{"compound": "K2PdNiH6", "space_group": "P-3m1", "method": "r2SCAN meta-GGA", "enthalpy of formation [eV per atom]": -0.25}
{"compound": "Ca3Au2AgIn3", "space_group": "P-62m", "method": "PET-OMAD-S (machine-learned potential)", "enthalpy of formation [eV per atom]": -0.60}
{"compound": "Hf4CN3", "space_group": "Cmmm", "method": "MS0", "enthalpy of formation [eV per atom]": -1.62}
{"compound": "Hf2MoSe3Te3", "space_group": "P3m1", "method": "r2SCAN meta-GGA", "remark": "doubtful: it includes the strain energy of another functional's geometry", "enthalpy of formation [eV per atom]": -0.96}
{"compound": "Ba2WTiO6", "space_group": "Fm-3m", "method": "DFT (PBEsol)", "enthalpy of formation [eV per atom]": -2.89}
{"compound": "Ca3YPt4", "space_group": "I4/mmm", "method": "HSE06 hybrid DFT", "enthalpy of formation [eV per atom]": -1.02}
{"compound": "MnNiS2", "space_group": "R-3m", "method": "RPA@PBEsol", "remark": "doubtful: it includes the strain energy of another functional's geometry", "enthalpy of formation [eV per atom]": -0.38}
{"compound": "ZrRe3S5Te3", "space_group": "P3m1", "method": "r2SCAN+D3(BJ)", "enthalpy of formation [eV per atom]": -0.41}